- cubic aluminium antimonide in F-43m, 30° Shockley partial, Burgers vector 1/6⟨112⟩, line along ⟨110⟩, glide plane (111), core structure: glide set, with its core atoms paired along the line, dipole array with cores 21 Å apart: HSE06 on r²SCAN geometries (remark: this method missed its lab check) highest filled level above the bulk valence band (over both cores, with a bulk gap of 1.79 eV) 0.14 eV, lowest empty level above the bulk valence band (over both cores, with a bulk gap of 1.79 eV) 1.35 eV
- gas-phase dissociative electron attachment e⁻ + IrCp(CO)(NH3) → Ir(CO)(NH3)⁻ + Cp: r²SCAN-D4//ωB97X-D3(BJ) (remark: not checked against measurements) thermochemical threshold energy at 0 K 2.24 eV
- W(C5H5)(CO)3H(s), P21/c molecular crystal with 4 formula units in the primitive unit cell: r²SCAN+rVV10//rev-vdW-DF2 (remark: the same calculation in rev-vdW-DF2 missed its lab check on differences between like compounds) static sublimation energy (no vibrations) 97.6 kJ/mol, sublimation enthalpy at 298 K 92.5 kJ/mol
- amorphous In-Zn mixed oxide with a molar In-to-Zn ratio of 1:1, Zn atom (bonded to 4 O; 3.98 Å from the defect) at an O vacancy (charge 0; the missing O was bonded to 2 In and 2 Zn; nearest metals Zn at 1.6 Å, In at 2.0 Å, Zn at 2.1 Å, In at 2.3 Å and Zn at 3.4 Å): r2SCAN (remark: such values missed their lab check; a learned potential made the glass; it may ionize in a larger cell) quadrupole coupling C_Q of ⁶⁷Zn -24.1 MHz, field-gradient asymmetry η 0.76
- antipolar orthorhombic (Pbca) Hf0.5Zr0.5O2 doped with 6.25 cat.% Ge, epitaxially strained to the (001) plane of the polar phase at +3% biaxial strain, in its own lowest-energy orientation, single Hf15Zr15Ge2O64 SQS: PBEsol (remark: not checked against measurements) energy relative to the monoclinic film 132.2 meV per formula unit
- gaseous trimethyl(methylcyclopentadienyl)platinum (Pt(MeCp)Me3), C atom (bonded to 3 H and Pt; one of 3 alike), molecule in isolation: r²SCAN+rVV10 bond length C-H 1.09 Å, bond length C-Pt 2.06 Å
- cubic copper in Fm-3m, solute W on the (111) surface, unreconstructed (557) slab with close-packed, square-faceted steps and 12.4 Å terraces, W embedded in the outermost layer on central terrace Cu sites at 7.6 Å intervals parallel to the step: PBEsol magnetic moment of W 0.0 μB
- amorphous Si3N4 with 4.3 NH2 and 4.3 NH per nm², reaction NH2* + aniline → NHPh* + NH3 (surface group's replacement), lateral cell size 1.16 nm²: transition-state theory on r²SCAN+rVV10 (remark: not checked against measurements; a lower path may exist; its edge-sharing tetrahedra may be unusually reactive; one patch of a glass that a learned potential made) log10 of the rate constant of crossing the barrier in s⁻¹ (from the adsorbed state, 100 °C) -11.2, log10 of the rate constant of crossing the barrier in s⁻¹ (from the adsorbed state, 200 °C) -6.1, log10 of the rate constant of crossing the barrier in s⁻¹ (from the adsorbed state, 300 °C) -2.8, log10 of the rate constant of crossing the barrier in s⁻¹ (from the adsorbed state, 400 °C) -0.5
- reaction of Si(OH)3(OHf(OH)3) with H2O in water to yield Si(OH)4 and Hf(OH)4, undissociated solutes at 1 mol L⁻¹ in pure water, no explicit solvent molecules: DLPNO-CCSD(T)/CBS//B3LYP-D4 plus ωB97M-V/SMD solvation (remark: checked against only a few measurements) Gibbs energy of reaction at 25 °C 17.6 kJ/mol
- pair of neutral H and S atoms in vacuum, spin-polarized (unrestricted), lowest state found: scalar-relativistic r²SCAN net number of unpaired spins (0.25 Å apart) 1, net number of unpaired spins (0.3 Å apart) 1, net number of unpaired spins (0.35 Å apart) 1, net number of unpaired spins (0.4 Å apart) 1, net number of unpaired spins (0.45 Å apart) 1, net number of unpaired spins (0.5 Å apart) 1
- dissociation of SiH2I2* into SiHI2* and H* on the Si-terminated (112) surface of tetragonal MoSi2 precovered with 16.9 Si/nm², lateral cell area: 1.24 nm²: harmonic transition-state theory on rev-vdW-DF2 (remark: this method missed its lab check on clean surfaces' barriers; the surface itself rearranges; the layer rearranges into a lower form than its reference; the layer has a lower arrangement that the search missed; counts from the reactant's rearranged layer; a lower path, on which other bonds change too, may exist) log10 of the forward rate constant in s⁻¹ (200 °C) 10.4, log10 of the forward rate constant in s⁻¹ (300 °C) 10.8, log10 of the forward rate constant in s⁻¹ (400 °C) 11.1, log10 of the backward rate constant in s⁻¹ (300 °C, per site at unit coverages) -1.0
- SiMe2(NMe2)2 adsorbed on hydroxylated anatase TiO2(001), with 4.7 terminal OH per nm², coverage 0.78 per nm², reacted: SiC6H19N2 (with H from the surface, unbound): ωB97M-V//r²SCAN+rVV10 (remark: not checked against measurements; the real surface's reconstruction is left out; other products may be lower) reactive adsorption energy from the gas (negative if exothermic) -1.37 eV
- amorphous In-Ga mixed oxide with a molar In-to-Ga ratio of 3:1, In atom (neighbours O at 2.06, 2.26, 2.30, 2.37 and 2.40 Å; H at 1.73 Å; nearest metal Ga at 2.94 Å; 1.73 Å from the defect) at an O vacancy holding one H (charge +1; as H on metal; the missing O was bonded to 4 In; nearest metals In at 2.1 Å, In at 2.2 Å, In at 2.3 Å, In at 3.0 Å and Ga at 3.3 Å): r2SCAN (remark: such values missed their lab check, which had only other elements; a learned potential made the glass) quadrupole coupling C_Q of ¹¹⁵In -512 MHz, field-gradient asymmetry η 0.30
- R-type 2L-BN in a sliding-induced stacking transition from Ab Bc to Ab Ca, registry given bottom first, anions in caps: LDA (remark: not checked against measurements) 2D elastic constant C11 of one layer 299.1 N/m, 2D elastic constant C12 of one layer 70.7 N/m
- bare W(110), reaction Hf(NMe2)4 → Hf(NMe2)3* + NMe2* (Hf(NMe2)4 = tetrakis(dimethylamido)hafnium) at a full inhibitor layer of butylphosphonic acid (bound by BuPO3H2 → PC4H10O3* + ½ H2; 5.4 per nm²), less one molecule per cell,, 1.48 nm² cell, gas at 10 Pa: transition-state theory on rev-vdW-DF2//r²SCAN+rVV10 (remark: not checked against measurements; from a constrained structure, not a true saddle; the final products' energy is unknown; the inhibitors move aside, over an unknown barrier; the reference layer relaxed to a lower form; with estimated vibrations) log10 of the net rate per site in s⁻¹, ignoring competing reactions (150 °C) -104.1, log10 of the net rate per site in s⁻¹, ignoring competing reactions (250 °C) -85.6, log10 of the net rate per site in s⁻¹, ignoring competing reactions (350 °C) -72.9
- gaseous RuOCl, name: chlorooxoruthenium: binary-encounter-Bethe (BEB) theory on Hartree-Fock orbitals with an ωB97M-V threshold (remark: not checked against measurements; its ionization threshold is unsure; Hartree-Fock's electronic state may differ from DFT's; a ground state's spin is unsure) total electron-impact ionization cross section at 10 eV 0.0181 Å², total electron-impact ionization cross section at 12 eV 0.221 Å², total electron-impact ionization cross section at 15 eV 1.17 Å², total electron-impact ionization cross section at 20 eV 3.11 Å², total electron-impact ionization cross section at 30 eV 5.84 Å², total electron-impact ionization cross section at 50 eV 8.18 Å²
- non-polar orthorhombic (Pbcn) Hf0.5Zr0.5O2 with Sc on 6.25% of the cation sites and Ta on 6.25% of the cation sites, stress-free, one quasi-random Hf14Zr14Sc2Ta2O64 cell: r²SCAN+rVV10 volume per cation site 36.46 Å³
- non-crystalline In–Ga–Zn oxide with [In]:[Ga]:[Zn] = 1:2:1, In atom (bonded to 6 O at 2.09 to 2.28 Å), pristine, quenched model 3: HSE06 on r²SCAN geometries (remark: such values missed their lab check, which had only other elements; a learned potential made the glass) quadrupole coupling C_Q of ¹¹⁵In 138 MHz
- Cu2O(100) with 5.6 bridging OH per nm² (a model of copper's native oxide), Mo(C6H6)2 adsorbed, 1.43 nm² cell: transition-state theory on optB88-vdW//r²SCAN+rVV10 (remark: not checked against measurements; a structure isn't fully relaxed) Arrhenius activation energy of molecular desorption (250 °C) 0.83 eV, log10 of the rate constant of molecular desorption in s⁻¹ (150 °C) 6.6, log10 of the rate constant of molecular desorption in s⁻¹ (250 °C) 8.5, log10 of the rate constant of molecular desorption in s⁻¹ (350 °C) 9.8, log10 of the rate constant of molecular desorption in s⁻¹ (450 °C) 10.7
- single Cu adatom on Ta(110) with Sn in a quarter of its top layer: RPBE (remark: not checked against measurements; the added element's arrangement is assumed) hopping diffusion barrier in the easiest direction 0.704 eV, barrier for exchange with a surface atom 1.031 eV
- amorphous In-Ga-Zn oxide (In:Ga:Zn = 4:1:1), O atom (bonded to 2 In and 1 Ga; 3.95 Å from the defect) at an O vacancy holding one H (charge -1; as H on metal; the missing O was bonded to 4 In; nearest metals In at 1.8 Å, In at 2.0 Å, In at 2.6 Å, In at 2.8 Å and In at 3.4 Å): HSE06 on r²SCAN geometries (remark: such values missed their lab check; a learned potential made the glass; it may ionize in a larger cell; metals trap two of the electrons, and in HSE06 such forms are almost never as stable as charge +1) quadrupole coupling C_Q of ¹⁷O -2.14 MHz
- heavily doped Si (Fd-3m) with Ga substituting for 0.781% of the host atoms (3.9×10²⁰ cm⁻³), neutral dopants on a regular lattice, r2SCAN cell of the dopant-free crystal, SOC off: TASK on r²SCAN geometries (remark: not checked against measurements) number of free holes per dopant 1
- plasma-free ALD of Mo metal on Mo(110) by successive pulses of Mo(CO)6, CH3CH2I and H2, doses: 10 Pa for 2 s then 100 Pa for 10 s then 100 Pa for 10 s, with 5 s purges: a mean-field microkinetic model on rev-vdW-DF2 (worse than guessing on published processes) (remark: this model missed its lab check; the model has no sink for the precursor's carbon, so any that stays limits growth; saturation is unsure, as dense layers rebuild the surface; unlimited, CVD-like growth from an endless supply of gas, with solid C favoured; the precursor alone deposits more if its residues can form a compound) net Mo growth per cycle (300 °C) 3400 atoms/nm²
- MIM structure with a monoclinic HfO2(010) dielectric and TiN(001) electrodes, O atom (bonded to 3 Hf at 2.06 to 2.16 Å; 4.4 Å into the monoclinic HfO2(010) from the electrode's outer plane) in a stack: r²SCAN ΔSCF (remark: atoms' shifts narrowly missed their lab check; one small model of the interface; the stack has a lower, rebuilt form; the oxide's binding energies are probably too high) core-level O 1s binding energy (from the Fermi level, calibrated to one measured line) 531.46 eV